Formula, Space group, Method, Remark, Formation energy referenced to the Fm-3m phases of Ba2ZrSnO6 and Sr2ZrSnO6 [meV atom⁻¹]
BaSrZrSnO6, "F-43m, no. 216", PBE, doubtful: the cell and its end members may not have kept one structure, 2.994